DFT results

- amorphous SiO2 surface with an OH density of 4.1 nm⁻², reaction O-H* + Ru(tmm)(CO)3 → O-Ru(CO)3(tmm·H)* (Ru(tmm)(CO)3 = tricarbonyl(trimethylenemethane)ruthenium) at a full inhibitor layer of (dimethylamino)trimethylsilane (bound by SiMe3(NMe2) + H* → SiC3H9* + C2H7N; 2.8 per nm²), less one molecule per cell,, 1.45 nm² of surface per supercell: rev-vdW-DF2//r2SCAN+rVV10 (remark: not checked against measurements; one patch of a glass that a learned potential made; the slab has a lower form) transition-state energy referenced to the reactants at infinite separation 1.16 eV, E_a from the adsorbed state 1.68 eV, inhibitor-induced shift in transition-state energy (inhibited minus uninhibited surface, each at its best site) 0.92 eV, reaction energy to the adsorbed products, relative to the separated reactants 0.03 eV
- GaAs(110) with 1 ML of OH on Ga and 1 ML of H on As (1 ML = one per top-layer atom of that element), adsorbed product of the step O-H* + SiMe3(NMe2) → O-SiMe3* + HNMe2, θ = 0.74 nm⁻²: r2SCAN on r2SCAN+rVV10 geometries (remark: the surface is metastable, as it has a lower form; the product may have lower forms) ΔE_vac relative to the adsorbate-free surface -0.13 eV
- gaseous Sn(NEtMe)3, name: tris(ethylmethylamido)tin: r2SCAN-D4//ωB97X-D3(BJ) (remark: not checked against measurements; the ion is at best metastable) adiabatic ionization energy (AIE) 6.24 eV
- Pca2_1 Hf0.5Zr0.5O2:(La,Ti) with 12.5% La and 6.25% Ti on the cation sublattice and 3.12% charge-compensating V_O on the O sublattice, relaxed lattice parameters and positions (zero stress), one Hf13Zr13La4Ti2O62 SQS, no configurational averaging: DFT-PBEsol (remark: not checked against measurements) computed electronic band gap (counting any defect levels) 2.77 eV
- lithium niobate [R3c], LiNbO3-type crystal, [2-1-13] tensile test, cell otherwise free to relax: DFT-r2SCAN strain energy at 1% tensile strain 0.6 meV/atom, strain energy at 2.5% tensile strain 3.5 meV/atom, strain energy at 5% tensile strain 13.2 meV/atom, strain energy at 7.5% tensile strain 27.3 meV/atom, strain energy at 8.8% tensile strain 35.2 meV/atom, strain energy at 10% tensile strain 43.3 meV/atom
- adsorbed MoNBr2 on β-phase Mo2N(001) with a mixed Mo–N termination: optB88-vdW//rev-vdW-DF2 (remark: the same calculation in rev-vdW-DF2 missed its lab check; some starts fell apart, so it may be short-lived) formation energy referenced to solid Mo and gas-phase HBr, NH3 and H2 -3.45 eV
- one Ar atom on pristine 2D SiO2 (freestanding hexagonal bilayer), physisorbed: r2SCAN+rVV10 computed electronic bandgap at the Gamma point (periodic sheet, 84 atoms) 6.09 eV
- H2S on aminated monoclinic-phase HfO2(001), 3.8 μ₂-NH2 and 3.8 μ₂-OH per nm², associative (non-dissociative) adsorption at 0.95 nm⁻²: RPA@PBEsol//r2SCAN+rVV10 (remark: not checked against measurements; the surface is metastable, as it has a lower form) adsorption energy E_ads (negative = exothermic) -0.35 eV